| crystal | space group | case | functional | remark | result |
|---|---|---|---|---|---|
| VNi5 (110) surface | C2/m, monoclinic | film 6.3 angstroms in thickness | DFT-HSE06 | - | density of electronic states g(E) within roughly 0.2 eV on either side of the Fermi level 0.438 states/eV per atom |
| CdZn3S3Se | P3m1, trigonal | neutral point defect Zn_Cd (next to 4 S), 48 atoms per supercell | DD-RSH-CAM | - | calculated largest eigenvalue gap in the neighborhood of the Fermi level 2.264 eV; calculated energy gap between occupied and unoccupied states 2.264 eV |
| TiVMo2N4 | P-6m2, hexagonal | point defect S_N (next to 3 Mo and 3 V), site fraction 1/16 | DFT-r2SCAN | - | substitutional energy 1.7 eV |
| La2Cr2C3 | C2/m, monoclinic | neutral point defect H_i, 28-atom simulation cell, with respect to the elemental phases | DFT-PBEsol | - | defect formation energy -0.6 eV |
| Rb3As2 | C2/c, monoclinic | - | N12 | doubtful: it includes the strain energy of another functional's geometry | formation energy -0.2 eV per atom |
| Ni2GeO4 | Fd-3m | Rh substituting for Ni, 1 in 8 | DFT-HSE06 | doubtful | calculated largest eigenvalue gap in the neighborhood of the Fermi level 1.647 eV; calculated energy gap between occupied and unoccupied states 1.647 eV; net spin magnetic moment per cell 13 μB; maximum spin magnetic moment on a single atom 1.722 μB |
| Y2Rh3PdIn2 | P3m1, trigonal | neutral point defect Pd_i, 32-atom simulation cell, with respect to the elemental phases | DFT-r2SCAN | - | defect formation energy -0.7 eV |
| BaPd2S4 | P21/m, monoclinic | point defect Sb_S (next to 1 S), site fraction 1/16 | DFT (LDA) | - | net spin magnetic moment per cell 0.944 μB; maximum spin magnetic moment on a single atom 0.214 μB |
| SrRuIr2Ga4 | R-3m, rhombohedral | point defect Cu_Ru, site fraction 1/4 | DFT-r2SCAN | - | substitutional energy 0.5 eV |
| VPd2Au2 | I4/mmm | - | MS-B86bl | - | calculated energy band gap 0.0 eV |
| LaCu2GaSn | P4/nmm | - | rMS-RPBEl | doubtful | density of electronic states g(E) within roughly 0.2 eV on either side of the Fermi level 0.437 states/eV per atom |
| MnCuGa (11-20) surface | P-6m2, hexagonal | film 8.1 angstroms in thickness | DFT-r2SCAN | doubtful: it includes the strain energy of another functional's geometry | γ_surf 1.5 J m⁻² |
| Hf3Te2 | I4/mmm, tetragonal | - | r²SCAN+rVV10 | - | density of electronic states g(E) within roughly 0.4 eV on either side of the Fermi level 0.517 states/eV per atom |
| PdIn | C2/m, monoclinic | - | DFT-r2SCAN | - | cell parameter a 13.15 Å; unit-cell edge length b 4.433 Å; c-axis lattice parameter 7.585 Å |
| HfIrSb | P-42m | - | DFT-PBEsol | - | density of electronic states g(E) within roughly 0.4 eV on either side of the Fermi level 0.316 states/eV per atom; arithmetic mean of the Voigt and Reuss shear moduli 64.80 GPa; Hill-averaged Young's modulus 170.6 GPa; elastic stiffness c11 254.3 GPa; elastic stiffness c12 108.9 GPa; elastic stiffness c13 108.3 GPa |
| Sc2RhZn | Fm-3m | (110) surface, 11.5 Å film | optB86b-vdW | doubtful | density of electronic states g(E) within roughly 0.2 eV on either side of the Fermi level 0.726 states/eV per atom |
| ScCu9Ga2 | R-3m, rhombohedral | point defect Al_Ga, site fraction 1/8 | DFT-PBEsol | - | cell parameter a 4.818 Å; c-axis lattice parameter 23.51 Å; mean distance between the dopant and its 16 nearest neighbours 2.862 Å; per-atom volume change ΔV/V0 -0.124 % |
| MgScCu2Ga2 | P-3m1 | (11-20) surface, 8.5 Å film | PET-OMat-S (machine-learned potential) | - | γ_surf 1.3 J m⁻² |
| Na2Ga2O2SSe | Pm, monoclinic | point defect Pb_Na (4-fold site), site fraction 1/8 | WC | - | net spin magnetic moment per cell 1 μB; maximum spin magnetic moment on a single atom 0.562 μB |
| Sc2AsTe | R-3m, rhombohedral | point defect Br_Te, site fraction 1/7 | DFT (LDA) | - | density of electronic states g(E) within roughly 0.4 eV on either side of the Fermi level 0.499 states/eV per atom |
| HfAgZn | - | (100) surface slab, thickness: approx. 8 Å, indexing: ordered cell | optB86b-vdW | - | density of electronic states g(E) within roughly 0.2 eV on either side of the Fermi level 0.831 states/eV per atom |
| langasite-type Ca3Al3Si2TaO14 | - | neutral point defect V_Ca, 46 atoms per supercell | PBEsol+SOC | - | net spin magnetic moment per cell 1.996 μB; maximum spin magnetic moment on a single atom 0.367 μB; largest absolute orbital contribution to an atom's magnetic moment 0.004 μB |
| Mo3Al8 | C2/m, monoclinic | vanadium atom occupying a Mo lattice site (11-fold site), site fraction 1/9 | DFT-r2SCAN | - | substitutional energy 0.6 eV |
| Be5Zn5S8Te2 | Cm, monoclinic | point defect Au_Zn (site 3 of 5), site fraction 1/10 | DFT-PBEsol | - | substitutional energy 1.9 eV |